First-principles data

| crystal | symmetry | case | functional | remark | result |
|---|---|---|---|---|---|
| α-cristobalite SiO2(101) with 4.9 single silanols per nm² | - | Sb atom (in C4H12N2Sb; bonded to 2 N, and to O of the surface) of the adsorbed product of the step O-H* + Sb(NMe2)3 → O-Sb(NMe2)2* + HNMe2, coverage 0.61 per nm² | r2SCAN ΔSCF on r2SCAN+rVV10 geometries | not checked against measurements; the product may have lower forms | initial-state part of the Sb 3d5/2 shift (relative to Sb bonded to 3 N in gaseous Sb(NMe2)3) 1.41 eV |
| monoclinic HfO2 | P21/c | Nb on Hf's site next to a vacancy of O, charge +2, spin 1/2, on the O site with 3 Hf at a mean 2.08 Å, about C1 symmetry, nucleus: O with 1 Nb at 1.97 Å and 2 Hf at 2.12 to 2.17 Å, 1.97 Å from the atom with the most spin | DD-PBE0 on HSE06 geometries | - | isotropic ¹⁷O HFCC 2.41 MHz; ¹⁷O dipolar hyperfine coupling T (A∥ = a_iso + 2T) -5.96 MHz; ¹⁷O NQCC -2.18 MHz; spin-up minus spin-down electron count in the atom's Voronoi cell 0.055 electrons |